Crystal	Case	Theory	Remark	Transition-state energy (relative to the separated reactants) [eV]	Activation barrier (from the adsorbed state) [eV]	Shift of the transition-state energy by the inhibitor (inhibited less uninhibited surface, each at its best site) [eV]
bare TiN(100)	reaction RuCpEt(CO)2 → Ru(C5H5)Et(CO)* + CO* (RuCpEt(CO)2 = dicarbonyl(cyclopentadienyl)(ethyl)ruthenium) at a full inhibitor layer of aniline (bound by aniline → C6H6N* + ½ H2; 4.5 per nm²), 1.78 nm² cell	r2SCAN+rVV10	not checked against measurements; from a constrained structure, not a true saddle	3.15	3.64	3.77